Li2Zn5As4 in P-42m by r²SCAN -> net magnetic moment 0.00 μB per atom
actinium oxide Ac$_2$O$_3$ in P2$_1$/m by r2SCAN+rVV10 -> net magnetic moment 0.00 μB per atom
Rb$_4$LiSc$_2$CuP$_4$ in P$\bar{4}$2m by r2SCAN+rVV10 -> net magnetic moment 0.00 μB per atom
sodium titanium oxide Na$_2$Ti$_6$O$_{11}$ in C2/m by r²SCAN -> net magnetic moment 0.00 μB per atom
gadolinium magnesium zirconium oxide Gd$_2$MgZrO$_6$ in R3 by HSE (remark: the magnetic order is undecided) -> net magnetic moment 0.00 μB per atom
wurtzite GaAs by r²SCAN -> net magnetic moment 0.00 μB per atom
lithium yttrium magnesium telluride LiYMgTe$_3$ in P6$_3$22 by r2SCAN+rVV10 -> net magnetic moment 0.00 μB per atom
indium gallium nitride In$_8$Ga$_3$N$_{11}$ in Cmc2$_1$ by r²SCAN -> net magnetic moment 0.00 μB per atom
hafnium zirconium nitride Hf$_4$ZrN$_5$ in I4/m by r²SCAN -> net magnetic moment 0.00 μB per atom
CaScHf2ON3 in P4/nmm by GGA-PBEsol -> net magnetic moment 0.00 μB per atom
Yb$_5$(PO$_4$)$_3$(OH) in P6$_3$ by r²SCAN -> net magnetic moment 0.00 μB per atom
Zn$_2$Ta$_2$NF$_{11}$ in P4/mmm by r²SCAN -> net magnetic moment 0.00 μB per atom
CaSiP$_2$ in P4$_1$2$_1$2 by r²SCAN -> net magnetic moment 0.00 μB per atom
Mg2Co12Ni8GaB6 in Fm-3m by r²SCAN -> net magnetic moment 0.69 μB per atom
Mg$_7$Hg$_{24}$MoNSe$_{31}$ in R3m by r2SCAN+rVV10 (remark: the magnetic order is undecided) -> net magnetic moment 0.00 μB per atom
indium thorium telluride InTh$_4$Te$_3$ in Im$\bar{3}$m by r2SCAN+rVV10 -> net magnetic moment 0.00 μB per atom
GeSi$_9$ in I$\bar{4}$ by HSE -> net magnetic moment 0.00 μB per atom
Ga$_4$Sb$_3$As in I$\bar{4}$2m by r2SCAN+rVV10 -> net magnetic moment 0.00 μB per atom
indium hafnium sulfide InHf$_4$S$_8$ in R3m by r²SCAN -> net magnetic moment 0.00 μB per atom
Pd8InB in R-3 by r²SCAN -> net magnetic moment 0.00 μB per atom
Mn2GeO4 in Imma by r2SCAN+U -> net magnetic moment 0.00 μB per atom
half-Heusler MgNiSb in F$\bar{4}$3m by r²SCAN -> net magnetic moment 0.00 μB per atom
LaGaO3 in P4/mbm by r²SCAN -> net magnetic moment 0.00 μB per atom
tantalum tungsten nitride TaWN in P4/nmm by r²SCAN -> net magnetic moment 0.00 μB per atom